First-principles data

1. VMoO₅ (vanadium molybdenum oxide) (space group #85): r2SCAN+U formation energy per atom -2.17 eV per atom
2. Na₂Zn₂O₃ (sodium zinc oxide) (space group #14): DFT-PBE formation energy per atom -1.40 eV per atom
3. Na2Al2O(BO3)2 (space group P-31c): DFT-r2SCAN formation energy per atom -2.77 eV per atom
4. Lu2NCl3 (space group P21/m): DFT-HSE06 formation energy per atom -2.20 eV per atom
5. GaSbO₄ (space group #109): r2SCAN+rVV10 formation energy per atom -1.87 eV per atom
6. Co2Rh4ZnGa (space group R-3m): DFT-r2SCAN formation energy per atom -0.27 eV per atom
7. Gd₂O₂Te (space group #139): DFT-PBE formation energy per atom -2.92 eV per atom
8. WRu₂B (tungsten ruthenium boride) (space group #63): DFT-r2SCAN formation energy per atom -0.20 eV per atom
9. Mn₅CoGa₂ intermetallic (space group #25): DFT-r2SCAN formation energy per atom -0.17 eV per atom
10. CuTi₃S₆ (copper titanium sulfide) (space group #148): DFT-r2SCAN formation energy per atom -1.37 eV per atom
11. Ag₂ReCl₆ (silver rhenium chloride) (space group #87): r2SCAN+rVV10 formation energy per atom -0.70 eV per atom
12. KBa₂FeO₃ (potassium barium iron oxide) (space group #99): DFT-r2SCAN formation energy per atom -2.05 eV per atom